[r2SCAN meta-GGA] Ge₄Ni₃ [C2/m], (310) surface, non-spin-polarized: work function = 4.6 eV
[r2SCAN meta-GGA] Ti4NbN5 [I4/m], (001) surface: work function = 2.8 eV
[r2SCAN meta-GGA] 6H-BaO₃Ru [P6₃/mmc], (10-10) surface: work function = 3.3 eV
[r2SCAN meta-GGA] BeHfSi [P6₃/mmc], (10-12) surface: work function = 4.5 eV
[r2SCAN+D4] Br₂CHf₂ [P-3m1], (0001) surface: work function = 3.6 eV
[r2SCAN+rVV10] Br₄Sb [P-43m], (100) surface: work function = 6.0 eV
[GGA-PBEsol] Pd2Al [Fm-3m], (210) surface: work function = 4.5 eV
[r2SCAN meta-GGA] BeSiTa [P6₃/mmc], (11-24) surface: work function = 4.5 eV
[r2SCAN meta-GGA] Li2PtAl [F-43m], (110) surface: work function = 3.9 eV
[r2SCAN meta-GGA] Si₂Th [I4₁/amd], (105) surface: work function = 3.6 eV
[GGA-PBEsol] Pb₂Pd₃Sb [P6₃/mmc], (10-13) surface: work function = 4.2 eV
[r2SCAN meta-GGA] C₃Mo₂Ti₂ [R-3m], (10-17) surface: work function = 4.2 eV
[r2SCAN+rVV10] SnTe2 [P-3m1], (0001) surface: work function = 5.2 eV
[r2SCAN meta-GGA] MnZn₃ [P6₃/mmc], (11-20) surface: work function = 4.4 eV
[GGA-PBEsol] Nb2Tc2C3 [C2/m], (31-1) surface: work function = 4.3 eV
[r2SCAN+D4] BiLi₆Te₂ [P-3m1], (11-20) surface: work function = 3.8 eV
[r2SCAN meta-GGA] AgCa₃Sn₃ [C2/m], (10-1) surface: work function = 3.3 eV
[r2SCAN meta-GGA] AlN₅Nb₂Ti₂ [I4/mmm], (110) surface: work function = 2.9 eV
[r2SCAN+rVV10] ThPa2Te3 [Cmcm], (113) surface: work function = 3.1 eV
[r2SCAN+rVV10] GaPt₄Zn₃ [Pmmm], (011) surface: work function = 5.1 eV
[r2SCAN meta-GGA] AsNa₄Sc [P4/nmm], (111) surface: work function = 2.9 eV
[r2SCAN+rVV10] In2Sn [P-3m1], (10-12) surface: work function = 4.2 eV
[r2SCAN meta-GGA] Co₂Fe₃Ir₃ [P4/mmm], (104) surface: work function = 5.0 eV
[r2SCAN meta-GGA] B₂CNi₂Sc [I4/mmm], (110) surface, non-spin-polarized: work function = 4.0 eV